Computed values

With DFT-LDA, we obtain for a sheet of Ga6Te3Se2S (remark: doubtful: the cell and its end members may not have kept one structure) an alloy formation energy referenced to the corresponding Ga2TeSe and Ga2TeS sheets of -2.117 meV/atom.